r2SCAN predicts that YHfGe2N5 in Pnma has a formation energy of -0.97 eV/atom.
r2SCAN gives Cu2Ti2O5 in C2/c a density of 4.85 g/cm³, an energy above competing phases of 47 meV/atom and a cohesive energy of 5.83 eV/atom.